1. CaMg5As4(11-20) surface (space group P-3m1), t_film = 6.4 Å: r2SCAN+D4 E_vac − E_CBM 3.6 eV